Computed values

D019 InNi₃, rhodium substituting for indium, 1 out of 6; PBEsol; substitution energy: 0.72 eV
Mo₂Ta₂SSe₇ [Pm], bismuth substituting for selenium (site 4 of 7), 1 out of 14; rVV10; substitution energy: 1.95 eV
low cristobalite (silica), selenium substituting for silicon, 1 out of 8; PET-OMat-S+D3(BJ) (machine-learned potential); substitution energy: 7.83 eV
Ru₅V₃ [Pbam], hafnium substituting for vanadium (8-fold site), 1 out of 12; MS-B86bl (remark: doubtful: it includes the strain energy of another functional's geometry); substitution energy: 0.43 eV
Sn₂Pb₃S₃Te₂ [Cm], arsenic substituting for sulfur (next to 5 Pb and 1 Sn), 1 out of 9; optPBE-vdW (remark: doubtful: it includes the strain energy of another functional's geometry); substitution energy: 1.61 eV
Al₄Cu₃PdLa₂ [C222], silver substituting for copper (4-fold site), 1 out of 9; r2SCAN (remark: doubtful: it includes the strain energy of another functional's geometry); substitution energy: 0.00 eV
Al₂Zn₂Ca [Cmme], thallium substituting for aluminum (5-fold site), 1 out of 12; r2SCAN; substitution energy: 0.33 eV
AlNi₂Ti [Fm3̄m], iron substituting for aluminum, 1 out of 8; PBEsol; substitution energy: 2.01 eV
RhMnP [P31m], copper substituting for rhodium, 1 out of 9; HSE06 (remark: doubtful: it includes the strain energy of another functional's geometry); substitution energy: 1.99 eV
Mn2CoAl [F-43m], Au substituting for Al, 1 in 8; optB88-vdW (remark: doubtful: it includes the strain energy of another functional's geometry); substitution energy: 0.93 eV
AuNb₃ [Pm3̄n], gallium substituting for gold, 1 out of 8; r2SCAN; substitution energy: -0.77 eV
TlGe₃SbTe₅ [Cm], iodine substituting for tellurium (site 3 of 5), 1 out of 15; LDA (remark: doubtful: it includes the strain energy of another functional's geometry); substitution energy: -0.16 eV